Calculated properties

With DFT-r2SCAN, we obtain for magnesium monoxide (MgO) (space group Fm3̄m) a mh* (harmonic average over directions) of 0.880 m_0. With DFT-r2SCAN, we obtain for palmierite-type strontium orthovanadate (+2.4% uniaxial strain along [0001]) (remark: doubtful) a mh* (harmonic average over directions) of 2.190 m_0. With DFT-PBE, we obtain for the cesium silver fluoride CsAgF₂ (space group P4/mmm) a mh* (harmonic average over directions) of 1.925 m_0. Calculations on MgZnSi₂As₄ (space group I4̄) with PW91 yield a mh* (harmonic average over directions) of 0.181 m_0. With AM05, we obtain for the scandium indium gallium oxide Sc₂InGaO₆ (space group R3) (+3% uniaxial strain along [1-100]) (remark: doubtful) a mh* (harmonic average over directions) of 1.899 m_0. Calculations on ordered Ge₀.₇Si₀.₃ (space group R3m) (at 0.5 GPa) with DFT-PBE yield a mh* (harmonic average over directions) of 0.075 m_0. Calculations on OsPAs (space group Pmn2₁) with DFT-PBE yield a mh* (harmonic average over directions) of 1.082 m_0, a G_Hill of 134.6 GPa, an E_VRH of 325.7 GPa, a Poisson's ratio (Hill) of 0.210 and a vL (polycrystal) of 6.012 km s⁻¹. Calculations on LiInPI (space group R3m) with DFT-r2SCAN (remark: doubtful) yield a mh* (harmonic average over directions) of 0.400 m_0. Calculations on spinel tritin tetranitride (space group Fd3̄m) (at 3 GPa) with GLLB-SC (remark: doubtful) yield a mh* (harmonic average over directions) of 1.357 m_0. With DFT-PBEsol, we obtain for KTl2AsO4 (space group I-42m) a mh* (harmonic average over directions) of 0.400 m_0. Calculations on the hafnium zirconium titanium oxide HfZr₂TiO₈ (space group Cmm2) with DFT-r2SCAN yield a mh* (harmonic average over directions) of 2.053 m_0. With rev-vdW-DF2, we obtain for ScBN₂ (space group P3m1) a mh* (harmonic average over directions) of 1.140 m_0.